| compound | system | functional | remark | isotropic ⁸⁷Sr hyperfine coupling a [MHz] | axial ⁸⁷Sr hyperfine coupling b (A∥ = a + 2b) [MHz] |
|---|---|---|---|---|---|
| tetragonal strontium titanate | Rh atom occupying a Ti lattice site, charge +1, spin 1, about C1 symmetry, nucleus: Sr with 12 O at 2.66 to 2.86 Å, 3.38 Å from the atom with the most spin | PBEsol on HSE06 geometries | some of the distortion may be the host's own; the isotropic part lacks core polarization | -1.18 | -0.30 |